| compound | case | functional | remark | transition-state energy relative to the isolated neutral dangling bond and gas-phase NH3 [eV] |
|---|---|---|---|---|
| Si dangling bond backed by two O and one Si near the SiO2/Si(110) interface | 1.4 Å into the amorphous SiO2 from interface 1, total charge 0, reaction: Si• + NH3 → Si-NH2 + H | r2SCAN+rVV10 | one path at one site in one model; the released atom ends up bonded, not free; an end point may not be fully relaxed; more than one step, with one saddle converged; not checked against measurements | 0.17 |